{"formula": "HfMnO4", "sg": "P2/c", "case": "(010) face, 5.1 Å film", "xc": "DFT-HSE06", "remark": "not the ground state", "EA [eV]": 5.57}
{"formula": "Al2SiSe", "sg": "I-42d", "case": "(110) face, 8.0 Å film", "xc": "DFT-HSE06", "EA [eV]": 4.08}